With HSE06-D3(BJ) on r2SCAN+rVV10 geometries, we obtain for a bilayer of boron phosphide on MoSSe (S-Mo-Se from the bottom) midway between AbA Ba and AbA Cb stacking (sites lettered from the bottom, anions in capitals, strained to a common lattice) (remark: not checked against measurements; sensitive to the layer spacing, which this method didn't relax) an energy relative to AbA Ba stacking of -4.52 meV per unit cell.